Simulation summary

Q: What does PBEsol on rescaled r2SCAN geometries give for Ti [P6_3/mmc, hexagonal] (remark: not checked against measurements)?
A: The ballistic conductance per cross-sectional area of the bulk crystal for [1-100] transport at room temperature is 0.630 ×10¹⁵ S/m².

Q: What does PBEsol on rescaled r2SCAN geometries give for Al3Hf [I4/mmm, tetragonal] (TiAl3 prototype, Pearson symbol tI8) (remark: not checked against measurements)?
A: The ballistic conductance per cross-sectional area of the bulk crystal for [001] transport at room temperature is 0.474 ×10¹⁵ S/m².

Q: What does PBEsol on rescaled r2SCAN geometries give for Al3Ni2 [P-3m1, trigonal] (remark: not checked against measurements)?
A: The ballistic conductance per cross-sectional area of the bulk crystal for [0001] transport at room temperature is 0.462 ×10¹⁵ S/m².

Q: What does DFT-r2SCAN give for Pd2Al3 [P-3m1] (remark: not checked against measurements)?
A: The ballistic conductance per cross-sectional area of the bulk crystal for [1-210] transport at room temperature is 0.538 ×10¹⁵ S/m².